First-principles data

Ge1 S2 Se2 Sn1, free-standing 2D crystal / hybrid DFT (HSE06) / theoretical bandgap energy: 1.0 eV
Hf1 O6 Sr2 Zr1 (P4/mmm), P = 10 GPa / WC / theoretical bandgap energy: 3.5 eV
N5 Nb4 Ta1 (C2/m) / BLYP / theoretical bandgap energy: 0.0 eV
Ca1 Hf2 O6 Pb1 (Amm2) / GW (G0W0@PBE) / theoretical bandgap energy: 4.3 eV